Simulation summary

| crystal | symmetry | case | functional | result |
|---|---|---|---|---|
| In5N3As2 | I4/mmm, no. 139 | 3 GPa | DFT (PBEsol) | average DOS within approximately ±0.2 eV of the Fermi level 0.382 states/eV per atom |
| LiSmCu2P2 | P-3m1, no. 164 | - | BEEF-vdW | net magnetic moment μ 0.89 μ_B/atom |